DFT results

According to HSE06 hybrid DFT, a (010)-oriented C₇H₈CuIN₂O surface in P-1, no. 2 (outermost layer H (out of CH), subsurface 2 H, C, H, CO, C, CNH₂, C, C (out of CH) and CH, from the bulk band edges) has an E_vac − E_VBM of 4.60 eV. At the r2SCAN meta-GGA level, a (011)-oriented SrSbF₅ surface in Pbcm, no. 57 (outermost layer F, subsurface 2 F, from the bulk band edges) shows an E_vac − E_VBM of 7.17 eV. According to r2SCAN meta-GGA, the (0001) surface of Cs3NaMo2O8 in P-3m1 (ending in half a plane of Cs over O, from the bulk band edges) has an E_vac − E_VBM of 6.70 eV. According to HSE06 hybrid DFT, the (100) surface of Cd3Zn2TeSe4 in Imm2 (ending in Cd3Zn2TeSe4 over Cd3Zn2TeSe4, from the bulk band edges) has an E_vac − E_VBM of 5.65 eV. At the HSE06 hybrid DFT level, a (001)-oriented VOCl surface in Pmmn, no. 59 (outermost layer Cl, subsurface V, from the bulk band edges) shows an E_vac − E_VBM of 7.45 eV. According to r²SCAN+rVV10, a (010)-oriented ordered Hg₀.₅Cd₀.₅Te surface in Cm, no. 8 (outermost layer HgCdTe₂, subsurface HgCdTe₂, from the bulk band edges) has an E_vac − E_VBM of 5.18 eV. According to HSE06 hybrid DFT, a (10-11)-oriented Ba₃In(BO₃)₃ surface in R-3, no. 148 (outermost layer a half-occupied layer of InO₂, subsurface 2 O, from the bulk band edges) has an E_vac − E_VBM of 7.03 eV. At the HSE06 hybrid DFT level, a (201)-oriented TlEuMo₂O₈ surface in P4/nnc, no. 126 (outermost layer O (out of Mo₂O₂), subsurface O, a half-occupied layer of Mo₂O₂, O, O, TlEu, O, O, O, Mo₂O (out of Mo₂O₂) and O, from the bulk band edges) shows an E_vac − E_VBM of 8.55 eV. According to r2SCAN meta-GGA, a (100)-oriented spinel MgCr₂S₄ surface (outermost layer a half-occupied layer of Mg, subsurface 2 S, from the bulk band edges) has an E_vac − E_VBM of 6.06 eV. At the HSE06 hybrid DFT level, the (001) surface of Zn2TeSe in P-4m2 (ending in half a plane of Zn over Te, from the bulk band edges) shows an E_vac − E_VBM of 5.47 eV. According to HSE06 hybrid DFT, a (100)-oriented perovskite YGaO₃ surface (outermost layer 2 O, subsurface Y, from the bulk band edges) has an E_vac − E_VBM of 7.74 eV. According to r2SCAN meta-GGA, the (100) surface of Bi2O2S in Pnnm (ending in O over Bi and S, from the bulk band edges) has an E_vac − E_VBM of 5.15 eV. At the r²SCAN+rVV10 level, a (0001)-oriented Ba₅Bi₃ surface in P6₃/mcm, no. 193 (outermost layer a half-occupied layer of Ba, subsurface Ba₃Bi₃, from the bulk band edges) shows an E_vac − E_VBM of 2.18 eV. According to HSE06 hybrid DFT, a (110)-oriented AgCuIn₂Se₄ surface in I-4, no. 82 (outermost layer CuInSe₂, subsurface Se, from the bulk band edges) has an E_vac − E_VBM of 5.77 eV. According to r²SCAN+rVV10, a (001)-oriented Cu₂HgSiTe₂Se₂ surface in C2, no. 5 (outermost layer a half-occupied layer of Hg, subsurface Te, from the bulk band edges) has an E_vac − E_VBM of 4.60 eV. At the HSE06 hybrid DFT level, a (110)-oriented Hg₂CdS₃ surface in Cmc2₁, no. 36 (outermost layer HgCdS₂, subsurface Hg₂S₂, from the bulk band edges) shows an E_vac − E_VBM of 6.11 eV. At the HSE06 hybrid DFT level, a (100)-oriented Ba₂V₂O₇ surface in P-1, no. 2 (outermost layer a half-occupied layer of O, subsurface O, from the bulk band edges) shows an E_vac − E_VBM of 8.12 eV. According to HSE06 hybrid DFT, a (101)-oriented SrBr₂ surface in Pnma, no. 62 (outermost layer a half-occupied layer of Br, subsurface Sr, from the bulk band edges) has an E_vac − E_VBM of 8.23 eV. According to r2SCAN meta-GGA, a (010)-oriented Ca₂Ga₂O₅ surface in Ima2, no. 46 (outermost layer a half-occupied layer of O, subsurface O, from the bulk band edges) has an E_vac − E_VBM of 6.52 eV. According to HSE06 hybrid DFT, a (11-20)-oriented BaZnSiO₄ surface in P6₃, no. 173 (outermost layer a half-occupied layer of Ba, subsurface O, from the bulk band edges) has an E_vac − E_VBM of 5.97 eV. At the HSE06 hybrid DFT level, a (101)-oriented Hf₃GeO₈ surface in I-42m, no. 121 (outermost layer O, subsurface Hf, from the bulk band edges) shows an E_vac − E_VBM of 7.63 eV. At the HSE06 hybrid DFT level, a (10-10)-oriented CdS surface in P6₃mc, no. 186 (outermost layer CdS, subsurface CdS, from the bulk band edges) shows an E_vac − E_VBM of 6.98 eV. Measurements on CdS (phase not stated) find an ionisation energy of 7.26 eV (photothreshold). According to r2SCAN meta-GGA, the (10-10) surface of Ba3Hf2TiO9 in P-3m1 (ending in half a plane of O over BaTiO, from the bulk band edges) has an E_vac − E_VBM of 6.07 eV. At the HSE06 hybrid DFT level, a (001)-oriented Ag₅Hg₄P₈Cl₅ surface in C2/m, no. 12 (outermost layer a half-occupied layer of Ag, subsurface 2 Cl, from the bulk band edges) shows an E_vac − E_VBM of 6.76 eV. At the HSE06 hybrid DFT level, a (001)-oriented RbAg₃Te₂ surface in C2/m, no. 12 (outermost layer Rb, subsurface Te, from the bulk band edges) shows an E_vac − E_VBM of 2.90 eV. According to HSE06 hybrid DFT, the (110) surface of Y7ScO12 in C2/c (ending in Y over Y2O3, from the bulk band edges) has an E_vac − E_VBM of 5.58 eV. According to r²SCAN+U, a (001)-oriented Mg₄VO₅ surface in I4/m, no. 87 (outermost layer Mg₄VO₅, subsurface Mg₄VO₅, from the bulk band edges) has an E_vac − E_VBM of 2.41 eV. At the r2SCAN meta-GGA level, a (001)-oriented β-Li₃TaO₄ surface in C2/c, no. 15 (outermost layer Li₃TaO₄, subsurface Li₃TaO₄, from the bulk band edges) shows an E_vac − E_VBM of 7.01 eV. At the r2SCAN meta-GGA level, the (010) surface of ScAl3N4 in Cm (ending in ScAl3N4 over ScAl3N4, from the bulk band edges) shows an E_vac − E_VBM of 5.31 eV. At the HSE06 hybrid DFT level, a (10-14)-oriented NASICON-type SrZr₄(PO₄)₆ surface (outermost layer O, subsurface ZrO, from the bulk band edges) shows an E_vac − E_VBM of 8.38 eV. According to r²SCAN+rVV10, a (10-1)-oriented Bi₃ScSe₆ surface in P2₁/m, no. 11 (outermost layer Bi (out of BiSe), subsurface Se (out of BiSe) and Se, from the bulk band edges) has an E_vac − E_VBM of 4.59 eV. At the r²SCAN+rVV10 level, a (0001)-oriented TiP₂O₆F₂ surface in P-3m1, no. 164 (outermost layer F, subsurface P, from the bulk band edges) shows an E_vac − E_VBM of 8.17 eV.